First-principles data

crystal & symmetry & case & functional & remark & result \\
\hline
potassium chromium oxide (K$_{3}$CrO$_{8}$) & I$\bar{4}$2m & Rb-on-K substitution (12-fold site), sublattice concentration 1/6 & GGA-PBEsol & - & computed widest DOS gap near the Fermi level E$_{F}$ 1.608 eV; computed gap between the highest occupied and lowest unoccupied levels 1.608 eV \\
Na$_{2}$HOBr & P2$_{1}$/m & - & r²SCAN & - & lattice parameter a 6.225 Å; unit-cell parameter b 3.746 Å; c-axis lattice parameter 7.467 Å \\
TiCu$_{6}$GeSe$_{8}$ & I$\bar{4}$m2 & neutral Se vacancy (next to 3 Cu and 1 Ti), 32-atom supercell & GGA-PBEsol & - & average outward displacement of the defect's nearest neighbors 0.815 Å; maximum atomic displacement in the host lattice 1.816 Å \\
3R-LaCuO$_{2}$ & - & W-on-Cu substitution, sublattice concentration 1/8 & r²SCAN & - & lattice parameter a 3.878 Å; c-axis lattice parameter 16.83 Å; doped-site bond distance d$_{avg}$, averaged over the 2 nearest neighbours 1.841 Å; relative change in volume per atom 0.996 % \\
Ru2CoAl3 & P-3m1 & Ni substituting for Ru, 1 in 12 & r²SCAN & - & near-Fermi-level density of states (DOS, window half-width ≈ 0.4 eV) 0.567 states/eV per atom \\
Pt-Sn-Bi compound Pt$_{9}$Sn$_{2}$Bi & P4/mmm & neutral antisite Sn on the Pt sublattice (site 3 of 4), pure-element reservoirs, 24-atom supercell & optB88-vdW & doubtful: it includes the strain energy of another functional's geometry & energy of formation 2.77 eV \\
InGa2Al3As6 & R3 & P substituting for As (site 2 of 4), 1 in 24 & SG4 & - & computed widest DOS gap near the Fermi level E$_{F}$ 0.836 eV; computed gap between the highest occupied and lowest unoccupied levels 0.836 eV \\
Ge & P43212 & Nb substituting for Ge (site 2 of 2), 1 in 24 & HSE & - & computed gap between the highest occupied and lowest unoccupied levels 0.000 eV \\